## Al3MoY2 (R-3m)
r²SCAN results
volume scaling exponent of the magnetic moment: 5.32
bulk modulus of elasticity: 95.1 GPa

## In3IrY3Ge2 (P-62m)
r²SCAN results
EFG tensor eigenvalue Vzz for Y: 2.80 ×10²¹ V/m²
asymmetry parameter η of the Y EFG tensor: 0.87
EFG tensor eigenvalue Vzz for In: -16.6 ×10²¹ V/m²
asymmetry parameter η of the In EFG tensor: 0.35
modulus of the indium nuclear quadrupole coupling e²Qq/h: 310 MHz
position of the highest-frequency peak in the indium NQR spectrum: 51.2 MHz

## GeSe2F5 (C2/m)
r2SCAN+rVV10 results
daylight transmission at 10 nm thickness: 90 %
spectral width of the indefinite-permittivity range: 0.93 eV
mean imaginary part of the interband dielectric function from 800 to 2500 nm: 0.00

## CrMoW6 (Cmmm)
r²SCAN results
unscreened intraband plasma energy: 6.05 eV
lowest principal unscreened plasma frequency: 5.95 eV
first (lowest) plasmon energy: 15.87 eV
αs (opaque sample): 37 %
daylight transmission at 10 nm thickness: 17 %
spectral width of the indefinite-permittivity range: 0.00 eV

## Mn2CuTl3Cl8 (P-3m1)
r2SCAN+U+rVV10 results
modulus of the manganese nuclear quadrupole coupling e²Qq/h: 26.9 MHz
position of the highest-frequency peak in the manganese NQR spectrum: 8.07 MHz

## YNbRu2 (P4/mmm)
r²SCAN results
bulk resistivity times mean free path along the axis where the product is largest: 23.7 ×10⁻¹⁶ Ω m²

## AuPt4Sr2Si3 (P-4m2)
r²SCAN results
reflectance dip wavelength: 520 nm
reflectivity at the bottom of the spectral dip: 46 %

## CaRu6As4 (P-6m2)
r²SCAN results
EFG tensor eigenvalue Vzz for Ca: -0.89 ×10²¹ V/m²
asymmetry parameter η of the Ca EFG tensor: 0.00
modulus of the calcium nuclear quadrupole coupling e²Qq/h: 0.874 MHz
position of the highest-frequency peak in the calcium NQR spectrum: 0.187 MHz

## Cr2ScMnSe6 (R3)
r²SCAN results
average Mn Bader charge: 1.21 e
average Sc Bader charge: 1.77 e
average Cr Bader charge: 1.26 e
average Se Bader charge: -0.92 e

## Zn5Au2Ni (I4/mmm)
r²SCAN results
Drude plasma frequency: 7.19 eV
rms Fermi velocity ⟨v_F²⟩^(1/2): 10.7 ×10⁵ m/s
figure of merit ρ0λ: 10.5 ×10⁻¹⁶ Ω m²
lowest Drude plasma frequency: 5.80 eV
largest principal value of ωp: 7.79 eV
product of resistivity and electron mean free path along the most favourable axis: 9.00 ×10⁻¹⁶ Ω m²

## BaPoTeO6 (P312)
r²SCAN results
effective mass of electrons: 1.50 m_e

## Ga2Mg2Sr (I4/mmm)
r²SCAN results
spectral width of the indefinite-permittivity range: 0.00 eV
mean imaginary part of the interband dielectric function from 800 to 2500 nm: 15